Computed values

Al1 Ga1 N2 [P3m1, trigonal], (11-20) surface, 7.9 Å thick by HSE06@PBE → conduction band minimum below the vacuum level 3.15 eV